DFT results

Q: What does DFT-PBEsol give for TaPbSe2 in P-6m2?
A: The electrical resistivity of a square nanowire 8 nm wide at 300 K is 43.7 μΩ-cm.

Task: estimate the DFT-PBEsol result for ScYS2 in R-3m.
Answer: electrical resistivity of a square nanowire 8 nm wide at 300 K 35.7 μΩ-cm

Task: estimate the DFT-PBEsol result for VHfSi in P4/nmm.
Answer: electrical resistivity of a square nanowire 8 nm wide at 300 K 31.5 μΩ-cm

Task: estimate the DFT-PBEsol result for PdKH2 in P4/mmm.
Answer: electrical resistivity of a square nanowire 8 nm wide at 300 K 5.9 μΩ-cm

Task: estimate the DFT-PBEsol result for Li3IrPd2 in P-3m1.
Answer: electrical resistivity of a square nanowire 8 nm wide at 300 K 8.3 μΩ-cm

Task: estimate the DFT-PBEsol result for YAl2Si2 in P-3m1.
Answer: electrical resistivity of a square nanowire 8 nm wide at 300 K 19.6 μΩ-cm

Q: What does DFT-PBEsol give for Be3Pd4 in I4/mmm?
A: The electrical resistivity of a square nanowire 8 nm wide at 300 K is 19.2 μΩ-cm.

Q: What does DFT-PBEsol give for Ru3ThC in Pm-3m?
A: The electrical resistivity of a square nanowire 8 nm wide at 300 K is 31.2 μΩ-cm.